Ba2CaLaSb2 in P-4m2 by r²SCAN-L → V/N 38.1 Å³/atom